Computed values

Within HSE06 on r2SCAN+rVV10 geometries, a 6-layer stack of BN in Ab Bc Ca Bc Ca Ab stacking (sites lettered from the bottom, anions in capitals) (remark: not checked against measurements) is found to have a fraction of the VBM probability density in layer 6 from the bottom of 0.00 %, a M-valley conduction band edge Ec relative to the vacuum level on the upper side of -0.844 eV, a contribution of layer 1 from the bottom to the conduction band minimum of 1 %, a contribution of layer 2 from the bottom to the conduction band minimum of 2 %, a contribution of layer 3 from the bottom to the conduction band minimum of 13 % and a contribution of layer 4 from the bottom to the conduction band minimum of 22 %.
A defect pair of Al-site Zr and Al-site Si in sapphire (aluminum oxide) (charge 0, atom: Zr with 6 O at 2.04 to 2.18 Å and 1 Si at 2.52 Å, part of the defect) was studied in r2SCAN ΔSCF (remark: such values missed their lab check, which had only other elements), where its Zr 3d BE shift referenced to the zirconium-on-aluminum defect with charge +1 equals -2.60 eV, its Zr 3d BE shift due to initial-state effects, relative to the Zr-on-Al defect at q = +1 equals -2.27 eV and its final-state screening term in ΔEB(Zr 3d) relative to Zr_Al(q = +1) equals -0.33 eV.
A defect pair of Al-site Zn and Al-site Zn in aluminum nitride (AlN) (charge +1, spin 3/2, about Cs symmetry, nucleus: Al with 4 N at 1.86 to 1.89 Å, 1.89 Å from the atom with the most spin) was studied in HSE06, where its quadrupole coupling constant CQ(²⁷Al) equals -4.88 MHz, its quadrupole asymmetry parameter equals 0.30, its N↑ − N↓ in the atom's Voronoi cell equals -0.004 electrons, its s-orbital spin population in the atom's PAW sphere equals -0.005 electrons, its local p-channel spin population (PAW-sphere projection) equals -0.007 electrons and its integrated d spin density inside the atomic PAW sphere equals 0.007 electrons.
Within PBEsol on r2SCAN geometries, Si-site Hf in pentatitanium trisilicide (Ti5Si3) (P6_3/mcm) (remark: not checked against measurements) is found to have a heat of solution of hafnium (references: bulk Hf and bulk Si) of 4.05 eV.